Calculated properties

Ru (space group P63/mmc), step along [-12-10] on the (10-10) surface, unreconstructed, terrace ending in a close pair of planes, one layer high, from the vicinal (20-21) surface with terraces 8.5 Å wide, second lowest-energy edge termination in PBEsol, whose least coordinated atom is Ru with 6 neighbours by RPBE on rescaled PBEsol geometries (remark: the same calculation in r2SCAN+rVV10 missed its lab check) => formation energy per step-edge period 609 meV, formation energy per unit length of step edge 223.2 meV/Å
NiAl (space group Pm-3m), step along [1-10] on the (110) surface, unreconstructed, one layer high, from the vicinal (2 2 -1) surface with terraces 5.7 Å wide, second lowest-energy edge termination in PBEsol at midway chemical potentials, whose least coordinated atom is Ni with 7 neighbours, with 0.5 fewer Al atoms per period than the crystal and its terraces would have by r2SCAN+rVV10 on rescaled PBEsol geometries (remark: this method missed its lab check) => step formation energy per period at chemical potentials midway between the elemental limits 1008 meV, step energy per unit length at chemical potentials midway between the pure-element limits 249.6 meV/Å, step energy per repeat unit under Ni-rich conditions (Δμ_Ni = 0 relative to elemental Ni) 664 meV, step energy per repeat unit under Al-rich conditions (Δμ_Al = 0 relative to elemental Al) 1353 meV
ruthenium aluminide (space group Pm-3m), ledge along [1-11] on the (110)-oriented surface, obtained from the unreconstructed stepped (4 3 -1) surface with single-layer steps and 8.5 Å terraces by PBEsol (remark: the same calculation in r2SCAN+rVV10 missed its lab check) => formation energy per step-edge period 826 meV, formation energy per unit length of step edge 160.1 meV/Å
aluminum (space group Fm-3m), close-packed A-step edge (square microfacet) on the (111) face, obtained from the unreconstructed stepped (223) surface with single-layer steps and 11.5 Å terraces by PBEsol (remark: the same calculation in r2SCAN+rVV10 missed its lab check; not converged with the slab's thickness or the k-mesh) => formation energy per step-edge period 257 meV, formation energy per unit length of step edge 90.5 meV/Å
titanium mononitride (space group Fm-3m), [11-2]-oriented open step on the nitrogen-terminated (111) face, unreconstructed one-layer steps separated by 7.4 Å terraces on vicinal (375), minimum-energy edge termination in PBEsol with chemical potentials halfway between their limits, edge atom with fewest neighbors is N with 3, 1 fewer N per repeat length than bulk and terraces account for by RPBE on rescaled PBEsol geometries (remark: the same calculation in r2SCAN+rVV10 missed its lab check; the unreconstructed terrace may be unstable against steps) => step formation energy per period at chemical potentials midway between the elemental limits -1458 meV, step energy per unit length at chemical potentials midway between the pure-element limits -278.0 meV/Å, step energy per repeat unit under Ti-rich conditions (Δμ_Ti = 0 relative to elemental Ti) -2992 meV, step energy per repeat unit under N-rich conditions (Δμ_N = 0 relative to elemental N) 77 meV
cobalt disilicide, open [11-2] step on the (111) surface, cubic fluorite, unreconstructed, terrace termination: full Si-Co-Si layer, step height: one layer, vicinal plane: (153), terrace width: 5.6 Å, edge: lowest in PBEsol energy at midpoint μ, least coordinated edge atom: Si (CN 5), Si excess over bulk and terraces: 1 per period by RPBE on rescaled PBEsol geometries (remark: the same calculation in r2SCAN+rVV10 missed its lab check) => step formation energy per period at chemical potentials midway between the elemental limits 1265 meV, step energy per unit length at chemical potentials midway between the pure-element limits 191.8 meV/Å, step energy per repeat unit under Co-rich conditions (Δμ_Co = 0 relative to elemental Co) 1583 meV, step energy per repeat unit under Si-rich conditions (Δμ_Si = 0 relative to elemental Si) 947 meV
NiSi2, A step (close-packed, with a square microfacet) on the (111) surface, fluorite structure, unreconstructed, terrace ending in a whole Si-Ni-Si layer, one layer high, from the vicinal (112) surface with terraces 8.8 Å wide, second lowest-energy edge termination in PBEsol at midway chemical potentials, whose least coordinated atom is Si with 5 neighbours, with 1 more Si atom per period than the crystal and its terraces would have by PBEsol (remark: the same calculation in r2SCAN+rVV10 missed its lab check) => step formation energy per period at chemical potentials midway between the elemental limits 933 meV, step energy per unit length at chemical potentials midway between the pure-element limits 244.8 meV/Å, step energy per repeat unit under Ni-rich conditions (Δμ_Ni = 0 relative to elemental Ni) 1272 meV, step energy per repeat unit under Si-rich conditions (Δμ_Si = 0 relative to elemental Si) 595 meV